DFT results

With r2SCAN+rVV10, we obtain for NH$_{2}$(ads) on clean Mo(110) (coverage 0.89 per nm², intact) a shortest bond from adsorbate N to surface Mo of 2.17 Å and a largest change in N-H bond length on adsorption of -0.010 Å.

With rev-vdW-DF2, we obtain for CH$_{3}$N(ads) on β-Mo$_{2}$N(001) (Mo/N-term.) a shortest bond from adsorbate N to surface Mo of 2.24 Å, a C-H bond length within the adsorbate of 1.10 Å and a C-N bond length within the adsorbate of 1.48 Å.